Computed values

1. MgZnO2 [P3m1]: rSCAN (remark: doubtful) hole mass (harmonic mean over directions) 0.847 m_e
2. Se₂S [#1], (001)-plane biaxial strain: -3.6%: DFT (LDA) hole mass (harmonic mean over directions) 0.957 m_e